Calculations on 4-layer WS2 with AbA BcB CbC BaB stacking (stacking listed bottom to top, anions in uppercase) with rev-vdW-DF2 with spin-orbit coupling (remark: not checked against measurements) yield a Γ-point valence band edge referenced to the upper vacuum level of -5.440 eV, a fraction of the VBM state localized on layer 1 from the bottom of 7 %, a fraction of the VBM state localized on layer 2 from the bottom of 35 %, a fraction of the VBM state localized on layer 3 from the bottom of 43 %, a fraction of the VBM state localized on layer 4 from the bottom of 15 % and a conduction band minimum at 0.53 of the way along Γ–K relative to the top vacuum level of -4.411 eV. Calculations on 1L-WS2 on 1L-MoS2 (R-type, AbA BcB) (stacking written from the bottom layer up, anion sites capitalized, lattice mismatch fully accommodated by strain) with rev-vdW-DF2 (remark: not checked against measurements) yield an Ev vs. top-surface vacuum level of -5.633 eV and a conduction band minimum relative to the top vacuum level of -4.451 eV. With HSE06 on r²SCAN+rVV10 geometries, we obtain for an SnS-type monolayer of SnTe (at +4% strain along the armchair axis with the other axis held, relaxed from a polar start) (remark: not checked against measurements) a valence band maximum relative to the vacuum above (at 0.80 of the way from Γ to X) of -4.501 eV and a conduction band minimum at 0.83 of the way along Γ–Y relative to the top vacuum level of -3.226 eV. Calculations on a 4-layer stack of WSi2N4 in AbBcBbA BcCaCcB AbBcBbA BcCaCcB stacking (stacking listed bottom to top, anions in uppercase) with LDA (remark: not checked against measurements) yield an Ev vs. top-surface vacuum level of -5.171 eV and a conduction band minimum relative to the top vacuum level of -3.279 eV.